Calculated properties

a collision-limit estimate on r2SCAN-D4//PBE0-D3(BJ) run on the gas-phase reaction Si(OMe)3(acac) → Si(OMe)2(acac) + OMe, acac: acetylacetonato (remark: not checked against measurements) finished: log₁₀ of the upper-bound high-pressure-limit rate coefficient in s⁻¹ at 200 °C = -10.1, log₁₀ of the upper-bound high-pressure-limit rate coefficient in s⁻¹ at 300 °C = -4.9, log₁₀ of the upper-bound high-pressure-limit rate coefficient in s⁻¹ at 400 °C = -1.3